Calculations on one B atom on free-standing 1H-MoS2 monolayer doped with one O on an upper-face S site (TS geometry for crossing the membrane) with r2SCAN+rVV10 (remark: bonds of the sheet break open) yield a harmonic wavenumber of the guest with the sheet held still (highest mode) of 1045 cm-1, a harmonic wavenumber of the guest with the sheet held still (2nd highest mode) of 591 cm-1 and a harmonic wavenumber of the guest with the sheet held still (3rd highest mode) of 351 cm-1.

With DFT-HSE06, we obtain for sulfur replacing oxygen adjacent to tin replacing silicon in alpha-quartz SiO2 in P3221 (charge -1, spin 1/2, about C1 symmetry, nucleus: O with 1 Si at 1.58 Å and 1 Sn at 1.98 Å, 1.98 Å from the atom with the most spin) a net p spin on the atom (in its PAW sphere) of 0.025 electrons.

With ωB97M-V//ωB97X-D3(BJ), we obtain for gaseous Cr(CO)5(NCMe)⁺ (cation of: (acetonitrile)pentacarbonylchromium) a ground-state spin multiplicity of 2.

With ωB97M-V/SMD//B3LYP-D4, we obtain for the reaction of SiH2(SiH3)-H with H3O⁺ in water that cleaves the Si-H bond by acid hydrolysis (cluster model of silicon) (3 more waters included explicitly, 1 mol dm⁻³ etchant, proceeds directly with no adduct) (remark: this method missed its lab check; a structure keeps a stray imaginary mode; probably too high, as the hydronium must stay beside the bond) an electronic energy of the product complex relative to the separated reactants of -39.9 kJ/mol.

With PW6B95-D3(BJ)//ωB97X-D3(BJ), we obtain for the reaction in which gaseous RhCl3 and Al(N(CH3)2)3 swap ligands to produce gaseous Rh(N(CH3)2)Cl2 and Al(N(CH3)2)2Cl (remark: not checked against measurements; a ground state's spin is unsure) a reaction enthalpy at 298 K of -126.9 kJ/mol.

Calculations on the reaction Ru(dmbd)(CO)3* → Ru(dmbd)(CO)2* + CO* on Ru(0001) precovered with 3.8 NH per nm² (1.59 nm² cell, dmbd: 2,3-dimethylbutadiene) with harmonic transition-state theory on rev-vdW-DF2 (remark: this method missed its lab check on clean surfaces' barriers; a ligand is bound by another atom than usual; may be too fast, as any rise to the separated fragments isn't counted) yield a log10 of the forward rate constant in s⁻¹ (200 °C) of 10.4, a log10 of the forward rate constant in s⁻¹ (300 °C) of 10.9 and a log10 of the forward rate constant in s⁻¹ (400 °C) of 11.3.

With DFT-r2SCAN, we obtain for Sr-doped polar orthorhombic Hf0.5Zr0.5O2 (Pca2₁) with Sr on 3.12% of cation sites and charge-compensating vacancies on 1.56% of O sites ((001) thin film, -2% epitaxial strain, one Zr16Hf15SrO63 SQS supercell, lowest unconstrained path found for ferroelectric switching of 32 f.u.) (remark: not checked against measurements) a switching barrier of 29.4 meV per formula unit.

Calculations on an O atom (bonded to 3 In and 1 Ga; 3.48 Å from the defect) at interstitial H (charge -1; as H on metal; nearest metals In at 1.8 Å, In at 1.9 Å, In at 2.9 Å, In at 3.2 Å and In at 3.3 Å) in amorphous InGaO_x (In/Ga = 3/1) with HSE06 on r2SCAN geometries (remark: such values missed their lab check; a learned potential made the glass; usually not the lowest form at this charge) yield a quadrupole coupling C_Q of ¹⁷O of 1.57 MHz.

With DFT-r2SCAN, we obtain for nitrogen replacing oxygen adjacent to a vacancy on the oxygen sublattice in cubic Y2O3 in Ia-3 (ground-state configuration along the migration path) (remark: a rival form or path lies close; not checked against measurements) a lowest principal value of the elastic dipole (positive if it expands the crystal) (charge -1, Fermi level at the valence band top) of 3.1 eV, a middle principal value of the elastic dipole (positive if it expands the crystal) (charge -1, Fermi level at the valence band top) of 4.5 eV and a highest principal value of the elastic dipole (positive if it expands the crystal) (charge -1, Fermi level at the valence band top) of 7.3 eV.

Calculations on fluorine replacing oxygen adjacent to a vacancy on the oxygen sublattice in zircon-type HfSiO4 (charge -2, spin 1/2, about Cs symmetry, nucleus: O with 1 Si at 1.62 Å and 2 Hf at 2.11 to 2.25 Å, 3.91 Å from the atom with the most spin, mean of 2 alike) with DFT-HSE06 yield a principal ¹⁷O hyperfine value (smallest in size) of -8.95 MHz, a principal ¹⁷O hyperfine value (middle in size) of -9.10 MHz, a principal ¹⁷O hyperfine value (largest in size) of -13.4 MHz and a core-polarization part of the isotropic ¹⁷O hyperfine coupling of 0.81 MHz.

Calculations on an O vacancy with added F near the interface of amorphous La2O3 on amorphous SiO2 (1.8 Å into the amorphous La2O3 from interface 1) with DFT-HSE06 (remark: one site in one model; shallow levels aren't counted; includes a wider rearrangement of the stack) yield a stable charge with the Fermi level at the VBM of amorphous La2O3 of 3 e and a stable charge with the Fermi level at the CBM of amorphous La2O3 of -1 e.

With r2SCAN+rVV10 on rescaled rev-vdW-DF2 geometries, we obtain for outward diffusion of B at the Al/Rh-terminated RhAl(110) surface (1.3 B atoms/nm², from its most stable site 2.15 to 4.3 Å deep to that up to 2.15 Å deep) (remark: not checked against measurements) an overall barrier (without zero-point energy) of 0.58 eV.

Calculations on vanadium replacing titanium in rutile (TiO2) (N↑ − N↓ equivalent to 1 μB at q = 0 and 2 μB at q = -1) with HISS (remark: depends on the cell's size; such values missed their lab check) yield a relaxation energy (charge 0, from the geometry of charge -1) of 1.13 eV, a Huang Rhys factor (charge 0, from the geometry of charge -1) of 24, an effective phonon energy (charge 0, along the 0/-1 configuration coordinate) of 42 meV, a relaxation energy (charge -1, from the geometry of charge 0) of 1.39 eV, a Huang Rhys factor (charge -1, from the geometry of charge 0) of 34 and an effective phonon energy (charge -1, along the 0/-1 configuration coordinate) of 37 meV.

With binary-encounter-Bethe (BEB) theory on G0W0 levels//ωB97X-D3(BJ), we obtain for gaseous Ir(acac)(cod) (name: (acetylacetonato)(1,5-cyclooctadiene)iridium) (remark: not checked against measurements) a total electron-impact ionization cross section at 8 eV of 0.298 Å², a total electron-impact ionization cross section at 10 eV of 1.95 Å², a total electron-impact ionization cross section at 12 eV of 4.41 Å², a total electron-impact ionization cross section at 15 eV of 9.60 Å², a total electron-impact ionization cross section at 20 eV of 19.6 Å² and a total electron-impact ionization cross section at 30 eV of 33.8 Å².

Calculations on an In atom (bonded to 6 O; 2.40 Å from the defect) at interstitial H (charge -1; as a hydroxyl; nearest metals Ga at 2.1 Å, Ga at 2.3 Å, In at 2.4 Å, Zn at 2.7 Å and Zn at 3.2 Å) in amorphous In-Ga-Zn-O (In:Ga:Zn = 2:3:1) with HSE06 on r2SCAN geometries (remark: such values missed their lab check, which had only other elements; a learned potential made the glass; the structure isn't a minimum in HSE06; metals trap two of the electrons, and in HSE06 such forms are almost never as stable as charge +1) yield a quadrupole coupling C_Q of ¹¹⁵In of 251 MHz.

Calculations on a surface Ga atom (bonded to 3 As, and to C of the adsorbate; 0.3 Å below the adsorbate-free surface's top heavy atom) beside intact adsorbed AlMe3 on clean GaAs(110) (adsorbate coverage of 0.74 per nm²) with r2SCAN on r2SCAN+rVV10 geometries yield a Bader charge of Ga (ground state) of 0.83 e and a Bader charge of Ga (with the core hole, counting its charge) of 0.80 e.

Calculations on the gas-phase dissociation MgCp(vinyl)⁻ → Mg(vinyl) + Cp⁻ with ωB97M-V//ωB97X-D3(BJ) (remark: not checked against measurements; the ion is at best metastable) yield a dissociation energy at 0 K of 1.75 eV.

With DFT-r2SCAN, we obtain for wurtzite AlN with B on 12.5% of the cation sites and Gd on 12.5% of the cation sites (stress-free, one quasi-random Al36B6Gd6N48 cell, uniform polarization reversal through the layered hexagonal structure) (remark: not checked against measurements) a switching barrier of 295.6 meV per formula unit and an energy of the reversed state relative to the start, with the dopants left in place of -22.7 meV per formula unit.

Calculations on the reaction NH2(surface) + HCl(g) → Cl(surface) + NH3(g) on GaN(10-10) whose top Ga and N atoms carry one NH2 and one H respectively, after Cl has displaced 2.0 NH2 per nm² (0.99 nm² surface cell) with RPBE//r2SCAN+rVV10 (remark: not checked against measurements) yield a mean reaction energy (from zero up to this coverage) of -1.08 eV and a mean reaction energy (from 1.0 per nm² up to this coverage) of -1.09 eV.

Calculations on tungsten replacing hafnium adjacent to a vacancy on the oxygen sublattice in hafnium zirconium oxide (HfZrO4) in Pc (polar orthorhombic phase, Hf and Zr in alternate (001) planes, charge 0, spin 1, on the O site with 2 Hf and 2 Zr at a mean 2.19 Å, about C1 symmetry, nucleus: O with 1 W at 2.07 Å, 1 Hf at 2.12 Å and 1 Zr at 2.12 Å, 2.07 Å from the atom with the most spin) with r2SCAN on HSE06 geometries (remark: in a test radical the isotropic part was over 25% off the all-electron value) yield an isotropic ¹⁷O hyperfine coupling a of -2.63 MHz and an axial ¹⁷O hyperfine coupling b (A∥ = a + 2b) of 1.84 MHz.

With DFT-r2SCAN, we obtain for carbon replacing phosphorus adjacent to a phosphorus-on-indium antisite defect in zinc-blende InP (charge +1, C3v symmetry, local vibrational mode: the 8th highest of 8 found about its light atoms, 2-fold degenerate, in a phonon gap) (remark: its lab check passed, but had no case like this; further local modes may be missing) a harmonic wavenumber of 204 cm-1 and a harmonic wavenumber (¹³C in place of ¹²C at the defect's C) of 204 cm-1.

With ωB97X-D3(BJ), we obtain for the product complex of the gas-phase ligand exchange Ti(N(CH3)2)4 + AlI3 → Ti(N(CH3)2)3I + Al(N(CH3)2)I2 (S = 0) an entropy at 298 K and 1 bar relative to the separated reactants of -241.5 J/(mol K), a N-Al distance (additional bond between the two reactants) of 1.90 Å, a N-Al Mayer bond order (additional bond between the two reactants) of 0.73 and a total Hirshfeld charge on the first reactant's atoms of 0.28 e.

With r2SCAN+rVV10 with HSE06 band edges, we obtain for oxygen at an interstitial site in gallium aluminum antimonide (GaAlSb2) in P-4m2 (alloy with an ordered atomic arrangement) (remark: a lower state may be missing) a highest stable charge of 0.00 e and a lowest stable charge of -2 e.

Calculations on sulfur replacing nitrogen adjacent to silicon replacing aluminum in wurtzite AlN in P63mc (charge +1, spin 1/2, about Cs symmetry, nucleus: Si with 3 N at 1.77 to 1.78 Å and 1 S at 2.30 Å, part of the defect and with the most spin) with DFT-HSE06 yield a net spin on the atom (in its Voronoi cell) of 0.383 electrons, a net s spin on the atom (in its PAW sphere) of 0.033 electrons, a net p spin on the atom (in its PAW sphere) of 0.119 electrons and a net d spin on the atom (in its PAW sphere) of 0.033 electrons.

With DFT-r2SCAN, we obtain for molybdenum replacing silicon in 3C-SiC in F-43m (N↑ − N↓ equivalent to 0 μB at q = +2 and 1 μB at q = +1) (remark: this method missed its lab check) a transition level above valence band (+2/+1) of 0.39 eV and a transition level below conduction band (+2/+1) of 1.33 eV.

With PBE0-D3(BJ)/SMD//B3LYP-D4, we obtain for the cleavage of the Ga–Sb bond by HCl in water for the GaCl2(H2O)-SbH2 cluster model of GaSb (3 extra explicit H2O, [preassociated etchant] = 1 M, via initial coordination of the entering group to the metal) (remark: this method missed its lab check; the metal has fewer neighbors than in many solids, so may react far more easily than its film; the metal may hold too few waters; ωB97M-V's barriers on metals are below measured ones) a log10 of the Eyring rate per bond in s⁻¹ (25 °C, 1 mol/L of preassociated etchant) of 1.1.

Calculations on a Ga atom (neighbours O at 1.88, 1.89 and 1.93 Å; H at 1.53 Å; nearest metal Ga at 2.87 Å; 1.53 Å from the defect) at an O vacancy holding one H (charge -1; as H on metal; the missing O was bonded to 3 Ga; nearest metals Ga at 1.7 Å, Ga at 1.7 Å, Ga at 1.7 Å, Ga at 3.5 Å and Ga at 3.7 Å) in amorphous In-Ga-Zn oxide (In:Ga:Zn = 1:4:1) with HSE06 on r2SCAN geometries (remark: such values missed their lab check; a learned potential made the glass; metals trap two of the electrons, and in HSE06 such forms are almost never as stable as charge +1) yield a quadrupole coupling C_Q of ⁷¹Ga of -35.9 MHz and a field-gradient asymmetry η of 0.27.

With non-spin-polarized r2SCAN+rVV10//rev-vdW-DF2, we obtain for SiBrI2 dissociation into SiBrI and I on HfSi(210) (remark: the same calculation in rev-vdW-DF2 missed its lab check; these minima needn't be the lowest) a forward barrier from the local minimum just before the transition state of 0.070 eV and a reverse barrier from the local minimum just after the transition state of 0.208 eV.

With r2SCAN with a full core hole, we obtain for an O atom (neighbours In at 2.07 Å (which has 5 O), In at 2.08 Å (5 O), In at 2.08 Å (6 O)) in amorphous InZnO_x (In/Zn = 5/1) (quenched, defect-free, sample ID 6, 1 eV broadening applied, energy calibrant: measured ZnO peak) (remark: not checked against measurements; a learned potential made the glass) a peak cross-section of the O K-edge absorption (1st of 3 peaks) of 1.09 Mb, a peak cross-section of the O K-edge absorption (2nd of 3 peaks) of 0.71 Mb and a peak cross-section of the O K-edge absorption (3rd of 3 peaks) of 0.47 Mb.

Calculations on the 13 O atoms (those within 4 Å of the defect) at an O vacancy (charge 0; the missing O was bonded to 1 In and 3 Zn; nearest metals Zn at 1.7 Å, Zn at 1.9 Å, Zn at 2.0 Å, In at 2.6 Å and Zn at 3.1 Å) in amorphous InZnO_x (In/Zn = 1/5) with DFT-r2SCAN (remark: not checked against measurements; a learned potential made the glass; it may ionize in a larger cell) yield a mean initial-state O 1s binding-energy shift (relative to the same atoms without the defect) of -0.04 eV.

With r2SCAN ΔSCF on r2SCAN+rVV10 geometries, we obtain for an O atom (in O2; bonded to O, and to Si of the surface) of reacted O3 (split into O (on N) and O2 (on Si)) on amorphous Si3N4 terminated with 4.3 F and 4.3 NH per nm² (adsorbate coverage of 0.86 per nm²) (remark: not checked against measurements; one small patch, and a learned potential made the glass; the surface is metastable, as it has a lower form; other products may be lower) a core-level O 1s binding-energy shift (relative to O bonded to O in gaseous O3) of -3.81 eV, an initial-state part of the O 1s shift (relative to O bonded to O in gaseous O3) of -1.44 eV and a final-state (screening) part of the O 1s shift (relative to O bonded to O in gaseous O3) of -2.37 eV.

Calculations on an O atom (bonded to 2 In and 2 Zn; 3.44 Å from the defect) at interstitial H (charge -1; as H on metal; nearest metals In at 1.7 Å, Ga at 2.5 Å, Ga at 3.1 Å, Ga at 3.1 Å and In at 3.2 Å) in amorphous In-Ga-Zn oxide (In:Ga:Zn = 1:2:1) with DFT-r2SCAN (remark: not checked against measurements; a learned potential made the glass; usually not the lowest form at this charge; without the cell's charged background, about 0.2 eV higher per unit of positive charge; with the core hole its sign may differ) yield an initial-state O 1s binding-energy shift (relative to its element's mean in the defect-free film) of -0.30 eV and an initial-state O 1s binding-energy shift (relative to the same atom without the defect) of -0.03 eV.